baddeleyite-type HfO2, nearest-neighbor C_O–Ta_Hf pair, lowest-energy configuration for each charge state | r2SCAN meta-GGA (remark: not checked against measurements) | relaxation volume (charge +2, Fermi level at the valence band top) 0.2 Å³ | relaxation volume (charge +2, Fermi level at the conduction band bottom) 2.0 Å³
zircon (ZrSiO4), Ge_i, in the lowest-energy configuration along its migration path | r2SCAN meta-GGA (remark: a rival form or path lies close; not checked against measurements) | relaxation volume (charge 0) 14.1 Å³
β-Ga2O3 in C2/m, Fe on Ga's site next to interstitial Li, in its lowest form at each charge | HSE06 hybrid DFT (remark: not checked against measurements) | relaxation volume (charge +1, Fermi level at the valence band top) 7.4 Å³ | relaxation volume (charge +1, Fermi level at the conduction band bottom) 14.8 Å³
α-Al2O3, nearest-neighbor Cl_O–Zn_Al pair, lowest-energy configuration for each charge state | r2SCAN meta-GGA (remark: not checked against measurements) | relaxation volume (charge +1, Fermi level at the valence band top) 17.0 Å³ | relaxation volume (charge +1, Fermi level at the conduction band bottom) 24.9 Å³
HfSiO4 in I41/amd, nearest-neighbor Al_Si–H_i pair, lowest-energy configuration for each charge state | HSE06 hybrid DFT (remark: not checked against measurements) | relaxation volume (charge +1, Fermi level at the valence band top) 6.2 Å³ | relaxation volume (charge +1, Fermi level at the conduction band bottom) 10.1 Å³
cubic Y2O3 in Ia-3, Sc on Y's site, in its lowest form at each charge | HSE06 hybrid DFT (remark: not checked against measurements) | relaxation volume (charge -1, Fermi level at the valence band top) -4.4 Å³ | relaxation volume (charge -1, Fermi level at the conduction band bottom) -9.0 Å³
monoclinic ZrO2, nearest-neighbor Cl_O–Nb_Zr pair, lowest-energy configuration for each charge state | HSE06 hybrid DFT (remark: not checked against measurements) | relaxation volume (charge -1, Fermi level at the valence band top) 5.2 Å³ | relaxation volume (charge -1, Fermi level at the conduction band bottom) 5.7 Å³
BN in F-43m, nearest-neighbor Be_B–C_B pair, lowest-energy configuration for each charge state | HSE06 hybrid DFT (remark: the pair may not be bound; not checked against measurements) | relaxation volume (charge -2, Fermi level at the valence band top) 6.5 Å³ | relaxation volume (charge -2, Fermi level at the conduction band bottom) 5.5 Å³ | slope of the formation energy with tensile biaxial strain in the (001) plane (charge -2, Fermi level at the valence band top, minimum over orientations) -297 meV/% | slope of the formation energy with tensile biaxial strain in the (001) plane (charge -2, Fermi level at the valence band top, maximum over orientations) -197 meV/% | slope of the formation energy with tensile strain under uniaxial stress along [110] (charge -2, Fermi level at the valence band top, minimum over orientations) -198 meV/% | slope of the formation energy with tensile strain under uniaxial stress along [110] (charge -2, Fermi level at the valence band top, maximum over orientations) -22 meV/%
HfZrO4 in Pc, F on O's site next to Y on Zr's site, an ordered alloy, in its lowest form at each charge | r2SCAN meta-GGA (remark: not checked against measurements) | relaxation volume (charge -2, Fermi level at the valence band top) 10.4 Å³ | relaxation volume (charge -2, Fermi level at the conduction band bottom) 6.2 Å³ | slope of the formation energy with tensile biaxial strain in the (001) plane (charge -2, Fermi level at the valence band top) -82 meV/% | slope of the formation energy with tensile strain under uniaxial stress along [100] (charge -2, Fermi level at the valence band top) 19 meV/%
GaAs, Hf_Ga, lowest-energy configuration for each charge state | r2SCAN meta-GGA | relaxation volume (charge +1, Fermi level at the valence band top) 13.6 Å³ | relaxation volume (charge +1, Fermi level at the conduction band bottom) 31.3 Å³ | slope of the formation energy with tensile biaxial strain in the (001) plane (charge +1, Fermi level at the valence band top) -70 meV/% | slope of the formation energy with tensile strain under uniaxial stress along [110] (charge +1, Fermi level at the valence band top) -35 meV/%
4H-SiC, nearest-neighbor Mg_Si–S_C pair, lowest-energy configuration for each charge state | r2SCAN meta-GGA (remark: not checked against measurements) | relaxation volume (charge 0) 15.6 Å³ | slope of the formation energy with tensile biaxial strain in the (001) plane (charge 0) -491 meV/% | slope of the formation energy with tensile strain under uniaxial stress along [100] (charge 0) -197 meV/%
IrSi in Pnma, I trapped at a vacancy of Ir, I next to 6 Si and 4 Ir | r2SCAN meta-GGA (remark: rough, from a coarse k-mesh) | relaxation volume 16.8 Å³
ZnSe, In_Zn, lowest-energy configuration for each charge state | DD-r2SCAN (remark: not checked against measurements) | relaxation volume (charge +1, Fermi level at the valence band top) 14.2 Å³ | relaxation volume (charge +1, Fermi level at the conduction band bottom) 25.4 Å³ | slope of the formation energy with tensile biaxial strain in the (001) plane (charge +1, Fermi level at the valence band top) -49 meV/% | slope of the formation energy with tensile strain under uniaxial stress along [110] (charge +1, Fermi level at the valence band top) -25 meV/%
TiAl in P4/mmm, Br bound to the Al vacancy, Br coordinated by 8 Ti and 4 Al | r2SCAN meta-GGA (remark: run without spin, though r2SCAN would give the crystal moments; rough, from a coarse k-mesh) | relaxation volume 5.3 Å³
Ti2N in P42/mnm, B_i, a further low-energy position, kick-out configuration with B in place of N and host N off its regular sites, B neighboring 6 Ti and lying 0.04 Å off the closest ideal N site | r2SCAN meta-GGA (remark: rough, from a coarse k-mesh) | relaxation volume 7.9 Å³
Si, nearest-neighbor Au_Si–C_Si pair, lowest-energy configuration for each charge state | r2SCAN meta-GGA | relaxation volume (charge 0) -21.8 Å³ | slope of the formation energy with tensile biaxial strain in the (001) plane (charge 0, minimum over orientations) 140 meV/% | slope of the formation energy with tensile biaxial strain in the (001) plane (charge 0, maximum over orientations) 222 meV/% | slope of the formation energy with tensile strain under uniaxial stress along [110] (charge 0, minimum over orientations) 21 meV/% | slope of the formation energy with tensile strain under uniaxial stress along [110] (charge 0, maximum over orientations) 183 meV/%
MgO, Ar_i, in the lowest-energy configuration along its migration path | HSE06 hybrid DFT (remark: a rival form or path lies close; not checked against measurements) | relaxation volume (charge 0) 34.4 Å³
Ta2C in P-3m1, interstitial N diffusion, highest saddle point for diffusion in the (001) plane, N coordinated by 3 Ta | r2SCAN meta-GGA (remark: rough, from a coarse k-mesh) | relaxation volume 8.5 Å³
α-quartz SiO2 in P3221, nearest-neighbor Mg_Si–Na_i pair, lowest-energy configuration for each charge state | r2SCAN meta-GGA (remark: not checked against measurements) | relaxation volume (charge -1, Fermi level at the valence band top) 33.0 Å³ | relaxation volume (charge -1, Fermi level at the conduction band bottom) 18.1 Å³ | slope of the formation energy with tensile biaxial strain in the (001) plane (charge -1, Fermi level at the valence band top) -181 meV/% | slope of the formation energy with tensile strain under uniaxial stress along [100] (charge -1, Fermi level at the valence band top, minimum over orientations) -126 meV/% | slope of the formation energy with tensile strain under uniaxial stress along [100] (charge -1, Fermi level at the valence band top, maximum over orientations) -45 meV/%
GaSb, Ga_Sb, lowest-energy configuration for each charge state | DD-r2SCAN (remark: not checked against measurements) | relaxation volume (charge -2, Fermi level at the valence band top) -8.8 Å³ | relaxation volume (charge -2, Fermi level at the conduction band bottom) -55.3 Å³ | slope of the formation energy with tensile biaxial strain in the (001) plane (charge -2, Fermi level at the valence band top) 35 meV/% | slope of the formation energy with tensile strain under uniaxial stress along [110] (charge -2, Fermi level at the valence band top) 17 meV/%
Ge, nearest-neighbor Sn_Ge–V_Ge pair, lowest-energy configuration for each charge state | DD-r2SCAN | relaxation volume (charge -1, Fermi level at the valence band top) -14.9 Å³ | relaxation volume (charge -1, Fermi level at the conduction band bottom) -22.7 Å³ | slope of the formation energy with tensile biaxial strain in the (001) plane (charge -1, Fermi level at the valence band top, minimum over orientations) 79 meV/% | slope of the formation energy with tensile biaxial strain in the (001) plane (charge -1, Fermi level at the valence band top, maximum over orientations) 111 meV/% | slope of the formation energy with tensile strain under uniaxial stress along [110] (charge -1, Fermi level at the valence band top, minimum over orientations) -34 meV/% | slope of the formation energy with tensile strain under uniaxial stress along [110] (charge -1, Fermi level at the valence band top, maximum over orientations) 112 meV/%
CdTe, Sn_Cd, lowest-energy configuration for each charge state | DD-r2SCAN (remark: not checked against measurements) | relaxation volume (charge +1, Fermi level at the valence band top) 16.5 Å³ | relaxation volume (charge +1, Fermi level at the conduction band bottom) 29.9 Å³ | slope of the formation energy with tensile biaxial strain in the (001) plane (charge +1, Fermi level at the valence band top) -28 meV/% | slope of the formation energy with tensile strain under uniaxial stress along [110] (charge +1, Fermi level at the valence band top) -14 meV/%
Ta4N3 in I4/mmm, C trapped at a vacancy of N, the lowest of the inequivalent N sites, C next to 6 Ta | r2SCAN meta-GGA (remark: rough, from a coarse k-mesh) | relaxation volume 1.2 Å³
cubic In2O3, nearest-neighbor Hf_In–V_In pair, lowest-energy configuration for each charge state | HSE06 hybrid DFT (remark: not checked against measurements) | relaxation volume (charge -2, Fermi level at the valence band top) 5.2 Å³ | relaxation volume (charge -2, Fermi level at the conduction band bottom) -6.7 Å³ | slope of the formation energy with tensile biaxial strain in the (001) plane (charge -2, Fermi level at the valence band top, minimum over orientations) -77 meV/% | slope of the formation energy with tensile biaxial strain in the (001) plane (charge -2, Fermi level at the valence band top, maximum over orientations) -44 meV/% | slope of the formation energy with tensile strain under uniaxial stress along [110] (charge -2, Fermi level at the valence band top, minimum over orientations) -45 meV/% | slope of the formation energy with tensile strain under uniaxial stress along [110] (charge -2, Fermi level at the valence band top, maximum over orientations) 11 meV/%